| Crystal | Method | Remark | Result |
|---|---|---|---|
| gas-phase reaction Si(CH3)3(OH) → Si(CH2)(CH3)2(OH) + H | RPBE//PBE0-D3(BJ) | not checked against measurements | enthalpy of reaction at 298 K 398.3 kJ/mol |
| gas-phase ligand exchange between Zn(CH3)2 and SiH2Cl2 to form Zn(CH3)Cl and SiH2ClCH3 | PBE0-D3(BJ)//ωB97X-D3(BJ) | not checked against measurements | ΔH_rxn at 298 K -71.6 kJ/mol |
| gas-phase reaction CH3N(CH3)CHO → CH3N(CH2)CHO + H | CCSD(T)//PBE0-D3(BJ) | not checked against measurements | enthalpy of reaction at 298 K 391.4 kJ/mol |
| gas-phase reaction Mo(PF3)6 → Mo(PF3)5 + PF3 | ωB97M-V//PBE0-D3(BJ) | this method missed its lab check | enthalpy of reaction at 298 K 180.4 kJ/mol |